HSE06 predicts that C interstitial near the nitrided SiO2/4H-SiC interface on the polar faces (0.4 Å into the 4H-SiC from interface 1, the Si face, (0001), of 4H-SiC against nitrided SiO2, bonded to 4 Si at charge +2, bonded to 4 Si at charge -2) (remark: one site in one model; shallow levels aren't counted; the defect moves or rebonds away from this site; a charge may be bound only by the small cell; its depth differs with its charge) has a stable charge with the Fermi level at the VBM of 4H-SiC of 2 e and a stable charge with the Fermi level at the CBM of 4H-SiC of -2 e.